CoGeNi<sub>3</sub>Si<sub>3</sub> (Pm) by LDA (remark: doubtful: the cell and its end members may not have kept one structure) => Ni<sub>4</sub>GeSi<sub>3</sub>–Co<sub>4</sub>GeSi<sub>3</sub> mixing energy (Pm endmembers as reference) -13.1 meV/atom
Co3NiGeSi3 (Pm) by r²SCAN (remark: doubtful: it includes the strain energy of another functional's geometry) => Ni<sub>4</sub>GeSi<sub>3</sub>–Co<sub>4</sub>GeSi<sub>3</sub> mixing energy (Pm endmembers as reference) 1.882 meV/atom